Computed values

| Formula | Space group | Case | experimental value | Method | Bulk modulus [GPa] |
|---|---|---|---|---|---|
| rhombohedral TaVMoC$_2$ (tantalum vanadium molybdenum carbide) | R3m | - | - | PBEsol | 286 |
| monoclinic BaAlSiH | Cm | - | - | PBEsol | 53 |
| rhombohedral MoGeC$_2$ | R3m | - | - | PBEsol | 198 |
| cubic InB$_3$P$_4$ | P-43m | - | - | PET-OMAD-S (machine-learned potential) | 125 |
| rhombohedral ordered Ga$_{0.5}$Al$_{0.5}$N | R-3m | ε_[0001] = +0.8%, uniaxial | - | PBEsol | 242 |
| wurtzite AlN | P63mc | - | bulk modulus = 200 GPa | PBEsol | 202 |
| tetragonal Ta-Ru-Al compound TaRu$_2$Al | P4/mmm | - | - | PBEsol | 247 |
| tetragonal Ta$_2$HfC$_3$ (tantalum hafnium carbide) | I4/mmm | - | - | MACE-MPA-0 (machine-learned potential) | 343 |